DFT results

At the MS0 level, hexagonal Sc2Sn (space group P6_3/mmc) shows a mean density of states in a window of roughly ±0.2 eV centred on EF of 1.420 states/eV per atom. At the HSE06 level, cubic AgPdAl2 (space group Fm-3m) shows a mean density of states in a window of roughly ±0.2 eV centred on EF of 0.167 states/eV per atom. According to HSE06, InYScAl (space group F-43m) has a mean density of states in a window of roughly ±0.2 eV centred on EF of 0.361 states/eV per atom and an avg. Fermi velocity vF of 4.577 10⁵ m/s. According to r²SCAN, tetragonal Ba2TaSnO6 (space group P4/mmm) (at 8 GPa) has a mean density of states in a window of roughly ±0.2 eV centred on EF of 0.263 states/eV per atom. According to WC, CaMgAgAuZn (space group C2221) has a mean density of states in a window of roughly ±0.2 eV centred on EF of 0.488 states/eV per atom. At the MGGAC level, WC-type tantalum carbide ([11-20]–[1-100] shear strain: +1.12%) shows a mean density of states in a window of roughly ±0.2 eV centred on EF of 0.793 states/eV per atom and an avg. Fermi velocity vF of 3.722 10⁵ m/s. According to HSE06, zeta′-Au5Sn (+1.5% [0001] uniaxial strain, lateral dimensions fixed) has a mean density of states in a window of roughly ±0.2 eV centred on EF of 0.209 states/eV per atom, an E(ε) − E(0) of 2.167 meV/atom and a uniaxial normal stress (compression negative) of 2.515 GPa. At the HSE06 level, orthorhombic PtCuAl (space group Ama2) shows a mean density of states in a window of roughly ±0.2 eV centred on EF of 0.273 states/eV per atom. According to SCAN+rVV10, cubic MgLu3O (space group Pm-3m) has a mean density of states in a window of roughly ±0.2 eV centred on EF of 0.478 states/eV per atom. At the vdW-DF-cx level, YZrIr2Al (space group I-4m2) (+2.4% uniaxial strain along [001], other dimensions held) shows a mean density of states in a window of roughly ±0.2 eV centred on EF of 0.715 states/eV per atom, an E(ε) − E(0) of 8.214 meV/atom and a uniaxial normal stress (compression negative) of 5.454 GPa. According to AM05, orthorhombic V3B4 (space group Immm) (+2% [100] uniaxial strain, lateral dimensions fixed) has a mean density of states in a window of roughly ±0.2 eV centred on EF of 0.418 states/eV per atom. According to GGA-PBEsol, tetragonal Hf3CO2 (space group I4/mmm) has a mean density of states in a window of roughly ±0.2 eV centred on EF of 0.407 states/eV per atom and an ab-plane unscreened plasma frequency of 7.850 eV. At the GGA-PBEsol level, Cu3In2Ge (space group P6/mmm) shows a mean density of states in a window of roughly ±0.2 eV centred on EF of 0.371 states/eV per atom. According to LDA, cubic ZnRhCuSi (space group F-43m) has a mean density of states in a window of roughly ±0.2 eV centred on EF of 0.412 states/eV per atom and an avg. Fermi velocity vF of 7.372 10⁵ m/s. At the HSE06 level, cubic MgLaCu2 (space group Fm-3m) (+3.6% biaxial strain parallel to (111), zero out-of-plane strain) shows a mean density of states in a window of roughly ±0.2 eV centred on EF of 0.707 states/eV per atom, an avg. Fermi velocity vF of 4.664 10⁵ m/s and a mean in-plane stress σ∥ (positive = tensile) of 3.326 GPa. At the GGA-PBEsol level, Cu2InSnSb2 (space group R3m) shows a mean density of states in a window of roughly ±0.2 eV centred on EF of 0.404 states/eV per atom.